First-principles data

ErNaCl₄ in P2/c by r2SCAN+rVV10 -> theoretical density 3.53 g cm⁻³, ΔE vs. competing phases -1 meV/atom
SrBNCl₂ in P321 by r2SCAN+rVV10 -> theoretical density 2.68 g cm⁻³, ΔE vs. competing phases 76 meV/atom, cohesive energy of the solid 5.38 eV atom⁻¹
AlLiGeO₄ in Imma by r2SCAN meta-GGA -> theoretical density 4.35 g cm⁻³, ΔE vs. competing phases 8 meV/atom, cohesive energy of the solid 5.42 eV atom⁻¹
Al₂TlPS₂ in P-4m2 by rev-vdW-DF2 -> theoretical density 4.36 g cm⁻³, ΔE vs. competing phases 51 meV/atom
CoP₂ in Pa-3 by r2SCAN meta-GGA -> theoretical density 5.06 g cm⁻³, ΔE vs. competing phases 253 meV/atom, cohesive energy of the solid 4.10 eV atom⁻¹, DOS at EF 0.96 per eV per atom; vs experiment: CoP2 (monoclinic, P21/c): density 5.08 g/cm³ (300 K)
EuCuO2 in R-3m by r2SCAN meta-GGA -> theoretical density 6.28 g cm⁻³, ΔE vs. competing phases -5 meV/atom, cohesive energy of the solid 5.11 eV atom⁻¹, DOS at EF 0.29 per eV per atom
V₃NiS₆ in P-1 by r2SCAN meta-GGA -> theoretical density 4.01 g cm⁻³, ΔE vs. competing phases 36 meV/atom, cohesive energy of the solid 4.65 eV atom⁻¹, DOS at EF 0.42 per eV per atom
Ir₂La₂Ca in Cmmm by r2SCAN+rVV10 -> theoretical density 8.58 g cm⁻³, ΔE vs. competing phases 65 meV/atom, cohesive energy of the solid 5.72 eV atom⁻¹, DOS at EF 0.42 per eV per atom